Simulation summary

At the DFT-PBE level, the (110) surface of MgSnP2 (space group I-42d) (8.4 Å film) shows a surface energy of 0.67 J/m². At the DFT-PBEsol level, tetragonal Nb₃Au₂(001) (space group I4/mmm, no. 139) (thickness t = 15.1 Å) shows a surface energy of 1.76 J/m².